crystal; system; method; remark; result
gas-phase reaction Si(CH3)3(OCH3) + Si(NH2)(OSiH3)3 → Si(CH3)3(NH2) + Si(OCH3)(OSiH3)3; "second reactant: a molecular model of an amino group on oxide; surface modeled: silicon oxynitride"; r2SCAN-D4//ωB97X-D3(BJ); not checked against measurements; enthalpy change from reactants to products at 298 K 2.4 kJ mol⁻¹
the gas-phase reaction SiCl3(CH2CH2CH3) + Si(OCH3)(OSiH3)3 → SiCl2(OCH3)(CH2CH2CH3) + SiCl(OSiH3)3; "second reactant: a molecular model of a methoxy group; surface modeled: silica"; ωB97M-V//ωB97X-D3(BJ); not checked against measurements; "enthalpy change from reactants to products at 298 K -5.9 kJ mol⁻¹; free enthalpy of reaction ΔrG at 100 °C and 1 bar -6.7 kJ mol⁻¹; free enthalpy of reaction ΔrG at 200 °C and 1 bar -6.8 kJ mol⁻¹; free enthalpy of reaction ΔrG at 300 °C and 1 bar -6.8 kJ mol⁻¹; free enthalpy of reaction ΔrG at 400 °C and 1 bar -6.8 kJ mol⁻¹"
gas-phase oxidative addition of CH3OH to PtCl2(CO)2 to form PtH(CH3O)Cl2(CO)2; -; r2SCAN-D4//ωB97X-D3(BJ); the same calculation in ωB97M-V missed its lab check on transition metals' reaction enthalpies; enthalpy change from reactants to products at 298 K 165.9 kJ mol⁻¹
gas-phase reaction ZnMe(NHEt) → ZnMe(NH2) + C2H4; -; CCSD(T)//PBE0-D3(BJ); not checked against measurements; reaction enthalpy change, ΔH_rxn (298 K) 59.2 kJ mol⁻¹
gas-phase reaction P(tBu)3 → PH(tBu)2 + Me2C=CH2; -; r2SCAN-D4//PBE0-D3(BJ); not checked against measurements; reaction enthalpy change, ΔH_rxn (298 K) 31.8 kJ mol⁻¹
gas-phase reaction SiI(CH3)3 → Si(CH2)(CH3)2 + HI; -; PBE0-D3(BJ); not checked against measurements; "molar enthalpy of reaction at 298 K 318.2 kJ mol⁻¹; reaction entropy at 298 K and 1 bar 150 J/(mol K)"
gas-phase reaction Y(OtBu)3 + H2O → Y(OH)(OtBu)2 + tBuOH; -; ωB97M(2)//PBE0-D3(BJ); not checked against measurements; reaction enthalpy change, ΔH_rxn (298 K) 9.1 kJ mol⁻¹
gas-phase reaction MoOF3 + NH3 → MoOF2(NH2) + HF; -; ωB97M-V//PBE0-D3(BJ); not checked against measurements; "reaction enthalpy change, ΔH_rxn (298 K) 29.6 kJ mol⁻¹; free energy change ΔG for the reaction at 298 K, 1 bar 34 kJ mol⁻¹; free energy change ΔG for the reaction at 500 K, 1 bar 35 kJ mol⁻¹; free energy change ΔG for the reaction at 700 K, 1 bar 34 kJ mol⁻¹"
the gas-phase ligand exchange Ru(CH3)Cp(CO)2 + AlH3 → RuHCp(CO)2 + AlH2(CH3); -; ωB97M-V//ωB97X-D3(BJ); not checked against measurements; "enthalpy change from reactants to products at 298 K -74.0 kJ mol⁻¹; free enthalpy of reaction ΔrG at 100 °C and 1 bar -85.1 kJ mol⁻¹; free enthalpy of reaction ΔrG at 200 °C and 1 bar -87.8 kJ mol⁻¹; free enthalpy of reaction ΔrG at 300 °C and 1 bar -90.5 kJ mol⁻¹; free enthalpy of reaction ΔrG at 400 °C and 1 bar -93.1 kJ mol⁻¹"
gas-phase reaction GeCl4 + HF → GeFCl3 + HCl; -; PBE0-D3(BJ); -; "reaction enthalpy change, ΔH_rxn (298 K) 11.2 kJ mol⁻¹; reaction entropy at 298 K and 1 bar 14 J/(mol K)"
gas-phase reaction BH2N(C(CH3)(NCH(CH3)2))(CH(CH3)2) → CH3CH(CH3)NC(CH3)NC(CH3)CH3 + BH3; -; optB88-vdW//PBE0-D3(BJ); not checked against measurements; molar enthalpy of reaction at 298 K 228.6 kJ mol⁻¹
gas-phase reaction Rh(acac)(cod) + H2 → RhH(cod) + Hacac; acac: acetylacetonato, cod: 1,5-cyclooctadiene; ωB97M-V//PBE0-D3(BJ); not checked against measurements; "reaction enthalpy change, ΔH_rxn (298 K) 176.0 kJ mol⁻¹; free energy change ΔG for the reaction at 298 K, 1 bar 149 kJ mol⁻¹; free energy change ΔG for the reaction at 500 K, 1 bar 129 kJ mol⁻¹; free energy change ΔG for the reaction at 700 K, 1 bar 111 kJ mol⁻¹"